Crystal; Space group; Case; Functional; Remark; Result
Si; -; N_{i}–O_{i} pair, net spin 0 μB at charge +1 and 1 μB at charge 0; HISS; "one charge is never the lowest (negative U); such values missed their lab check"; relaxation energy in charge state +1, from the equilibrium geometry of charge state 0 0.87 eV
alpha-Al2O3; -; Al_{i} defect, net spin 1 μB at charge +2 and 0 μB at charge +1; r2SCAN; "one charge is never the lowest (negative U); such values missed their lab check"; "relaxation energy in charge state +2, from the equilibrium geometry of charge state +1 1.87 eV; Huang–Rhys S of the final charge state +2 after a vertical transition at the geometry of charge state +1 28; effective mode energy in charge state +2, one-dimensional +2/+1 configuration coordinate 62 meV; relaxation energy in charge state +1, from the equilibrium geometry of charge state +2 1.55 eV; Huang–Rhys S of the final charge state +1 after a vertical transition at the geometry of charge state +2 23; effective mode energy in charge state +1, one-dimensional +2/+1 configuration coordinate 61 meV"
monoclinic HfO2; P21/c, monoclinic; v_{O}–v_{O} pair, on the O site with 3 Hf neighbours at a mean 2.08 Å and the O site with 3 Hf neighbours at a mean 2.08 Å, net spin 1 μB at charge +3 and 0 μB at charge +2; HSE06; "the pair isn't bound at some charges; such values missed their lab check"; "relaxation energy in charge state +3, from the equilibrium geometry of charge state +2 0.88 eV; Huang–Rhys S of the final charge state +3 after a vertical transition at the geometry of charge state +2 31; effective mode energy in charge state +3, one-dimensional +3/+2 configuration coordinate 22 meV; relaxation energy in charge state +2, from the equilibrium geometry of charge state +3 1.01 eV; Huang–Rhys S of the final charge state +2 after a vertical transition at the geometry of charge state +3 35; effective mode energy in charge state +2, one-dimensional +3/+2 configuration coordinate 23 meV"
4H-SiC; P63mc, hexagonal; S_{C}–N_{i} pair, on the hexagonal site of C, net spin 0 μB at charge +1 and 1 μB at charge 0, in a metastable form at charge 0; r2SCAN; "one charge is never the lowest (negative U); such values missed their lab check"; "relaxation energy in charge state +1, from the equilibrium geometry of charge state 0 0.60 eV; Huang–Rhys S of the final charge state +1 after a vertical transition at the geometry of charge state 0 10; effective mode energy in charge state +1, one-dimensional +1/0 configuration coordinate 55 meV; effective mode energy in charge state 0, one-dimensional +1/0 configuration coordinate 43 meV; FWHM at 0 K of the luminescence from hole capture by a centre of charge 0 0.49 eV"
anatase TiO2; I41/amd, tetragonal; N_{O} defect, net spin 0 μB at charge +5 and 1 μB at charge +4; r2SCAN; "it has rearranged away from the named sites; one charge is never the lowest (negative U); such values missed their lab check"; "relaxation energy in charge state +5, from the equilibrium geometry of charge state +4 1.29 eV; Huang–Rhys S of the final charge state +5 after a vertical transition at the geometry of charge state +4 26; effective mode energy in charge state +5, one-dimensional +5/+4 configuration coordinate 45 meV; effective mode energy in charge state +4, one-dimensional +5/+4 configuration coordinate 46 meV"
HfZrO4; Pc, monoclinic; La_{Zr}–v_{O} pair, on the O site with 1 Hf + 2 Zr neighbours at a mean 2.11 Å, net spin 0 μB at charge -1 and 1 μB at charge -2; r2SCAN; "one charge is never the lowest (negative U); such values missed their lab check"; "relaxation energy in charge state -1, from the equilibrium geometry of charge state -2 0.78 eV; Huang–Rhys S of the final charge state -1 after a vertical transition at the geometry of charge state -2 20; effective mode energy in charge state -1, one-dimensional -1/-2 configuration coordinate 30 meV; effective mode energy in charge state -2, one-dimensional -1/-2 configuration coordinate 28 meV"